AgIn<sub>3</sub>P<sub>2</sub>Se<sub>2</sub> (P-4m2) was studied in r2SCAN+rVV10, where its shear modulus μ equals 20 GPa and its Young's modulus (Y) equals 54 GPa. AcHg<sub>2</sub>In (Cmcm) was studied in r2SCAN+rVV10, where its shear modulus μ equals 6 GPa and its Young's modulus (Y) equals 18 GPa.